Simulation summary

| Formula | System | Method | Remark | Result |
|---|---|---|---|---|
| clean amorphous HfO₂ surface | ligand transfer O* + NbF5 → O-NbF4* + F*, which hands F to a top Hf atom (originally bonded to 5 O), surface unit cell of 1.19 nm² | r2SCAN+rVV10 | not checked against measurements; a ligand has nearly transferred in the adsorbed state; one patch of a glass that a learned potential made | E_ads of the reactant prior to reaction (more negative = stronger binding) -3.59 eV |
| isolated neutral Sr–In atom pair | state: lowest found, energy reference: free atoms | scalar-relativistic LDA | not checked against measurements | interatomic potential energy U(r) at r = 2.2 Å 2.401 eV; interatomic potential energy U(r) at r = 2.4 Å 0.801 eV; interatomic potential energy U(r) at r = 2.6 Å 0.003 eV; interatomic potential energy U(r) at r = 2.8 Å -0.434 eV |
| hydroxylated (1̄11) surface of monoclinic ZrO₂ with 2.3 terminal OH/nm², 2.3 bridging OH/nm² and 2.3 H₂O/nm² | band of the free O-H stretch of hydrogen-bonded OH2 bonded to Zr (3 modes per cell), 1.3 nm² supercell | r2SCAN+rVV10 | not checked against measurements | out-of-plane IR intensity per cell 0.6 km/mol |
| bond cleavage in CH₃NCH* yielding CH₂NCH* + H* on ε-TaN(101̄1) terminated by N atoms | - | r2SCAN+rVV10//rev-vdW-DF2 | not checked against measurements | energy of reaction with all species adsorbed separately -0.57 eV |